First-principles data

* Sr<sub>2</sub>AgIn<sub>4</sub>Ga<sub>3</sub> in P-4m2, tetragonal: r²SCAN Fermi-level density of states 0.27 per eV per atom
* RbTa<sub>2</sub>Se<sub>4</sub> in C2/m, monoclinic: r2SCAN+rVV10 Fermi-level density of states 0.26 per eV per atom
* BaPt<sub>2</sub>SnBi in P2<sub>1</sub>/m, monoclinic: r2SCAN+rVV10 Fermi-level density of states 0.44 per eV per atom
* Nb<sub>3</sub>Mn<sub>8</sub>In in Cm, monoclinic: r²SCAN Fermi-level density of states 0.81 per eV per atom
* Mn2Al3 in I4/mmm: r²SCAN Fermi-level density of states 0.34 per eV per atom
* Pd<sub>6</sub>Ge<sub>2</sub>S in P-62m, hexagonal: r²SCAN Fermi-level density of states 0.33 per eV per atom
* Fe<sub>3</sub>Ni<sub>4</sub>Ir in C2/m, monoclinic: r²SCAN Fermi-level density of states 0.53 per eV per atom
* SrPd<sub>2</sub>As<sub>2</sub> in I4/mmm, tetragonal: r²SCAN Fermi-level density of states 0.37 per eV per atom